- clean Ru(0001), (cyclopentadienyl)tris(dimethylamido)hafnium adsorbed on a full inhibitor layer of (dimethylamino)trimethylsilane (bound by SiMe3(NMe2) → SiC5H14N* + ½ H2; 1.9 per nm²), A = 1.57 nm² per cell: r²SCAN+rVV10 (remark: not checked against measurements) non-dissociative adsorption energy (negative if bound) -0.26 eV
- molybdenum (Mo) [Im-3m], Ag_Mo at the (112) CTB: DFT (r2SCAN) (remark: not checked against measurements) segregation energy at the site closest to the fault plane (negative = bound) -0.316 eV, E_seg at the most stable site near the fault, negative for binding -0.410 eV
- gas-phase oxidative addition MoCp2 + NH3 → MoH(NH2)Cp2: ωB97X-D3(BJ) Δ_rS(298 K, 1 bar) -171.4 J/(mol K), ΔZPE_rxn 9.6 kJ/mol
- surface decomposition of W(OH)F4* to WOF4* + H* on the Si termination of tetragonal-phase WSi2(112): harmonic transition-state theory on r²SCAN+rVV10//rev-vdW-DF2 (remark: the same calculation in rev-vdW-DF2 missed its lab check on barriers; a lower minimum than the products' lies just after the saddle) lg(k_rev/s⁻¹) at 300 °C, site-normalised, unit coverages 2.2
- gas-phase dissociation Si(nPr)Cl2 → Si(nPr)Cl + Cl: r²SCAN-D4//ωB97X-D3(BJ) (remark: not checked against measurements) bond dissociation energy at 0 K 3.72 eV
- bare TiN(100), reaction [CH3O]* + Ru(dmbd)(CO)3 → [CH3O]Ru(dmbd)(CO)2* + CO (Ru(dmbd)(CO)3 = tricarbonyl(2,3-dimethylbutadiene)ruthenium) at a full inhibitor layer of trimethoxy(propyl)silane (bound by Si(nPr)(OMe)3 → SiC5H13O2* + CH3O*; 1.7 per nm²), 1.78 nm² cell: r²SCAN+rVV10 (remark: not checked against measurements) TS energy relative to separated reactants 1.83 eV, final-state energy with products adsorbed, relative to reactants at infinite separation 1.03 eV, E(separated products) − E(separated reactants) 1.06 eV
- reaction Rh(Cp)* → Rh(cyclo[CCHCHCHCH])* + H* on Rh(211): harmonic transition-state theory on r²SCAN+rVV10//rev-vdW-DF2 (remark: the same calculation in rev-vdW-DF2 missed its lab check on barriers; the slab's lower magnetic state isn't used) lg(k_fwd/s⁻¹) at 200 °C 3.8, lg(k_fwd/s⁻¹) at 300 °C 5.5, lg(k_fwd/s⁻¹) at 400 °C 6.7, lg(k_rev/s⁻¹) at 300 °C, site-normalised, unit coverages 5.1
- non-crystalline HfO2 with 6.7 surface OH groups per square nanometer, reaction O-H* + HfCp(NMe2)3 → O-Hf(C5H5)(NMe2)2* + HNMe2 (HfCp(NMe2)3 = (cyclopentadienyl)tris(dimethylamido)hafnium) at a full inhibitor layer of ethanethiol (bound by EtSH + OH* → C2H5S* + H2O; 3.3 per nm²), in-plane cell area 1.19 nm², pressure of the gas 10 Pa: transition-state theory on optB88-vdW//r²SCAN+rVV10 (remark: not checked against measurements; a surface atom is drawn up, over an unknown barrier; an unconfirmed saddle; one patch of a glass that a learned potential made; with estimated vibrations) Arrhenius activation energy for reaction from the adsorbed state (250 °C) 0.84 eV, common logarithm of the forward reaction rate coefficient (per second, from the adsorbed state) at 250 °C 2.8, lg(k_rev/s⁻¹), T = 250 °C 7.0, log10 of the reactive sticking coefficient at 250 °C -6.4